Within r²SCAN with independent particles and HSE06's gap, at 800 nm, Ag5Au3S4 (R-3m) (gap: HSE06, wavelength: 800, thickness: 500) is found to have a refractive index at 800 nm, if that lies below the direct gap of 3.12 and a birefringence at 800 nm, if that lies below the direct gap of 0.000.